{"compound": "LiFeP₂O₇", "space_group": "P-1, #2", "system": "(01-2) surface plane", "method": "r2SCAN", "remark": "perhaps lowered by a distortion", "surface energy σ [J m⁻²]": 0.60}
{"compound": "Ag2MnCO2F6", "space_group": "C2/m", "system": "(201) surface", "method": "r2SCAN", "surface energy σ [J m⁻²]": 0.35}
{"compound": "YFe₃", "space_group": "R-3m, #166", "system": "(01-15) surface plane", "method": "r2SCAN", "surface energy σ [J m⁻²]": 1.75}
{"compound": "BiNbReO6", "space_group": "P21", "system": "(101) surface", "method": "r2SCAN", "surface energy σ [J m⁻²]": 0.93}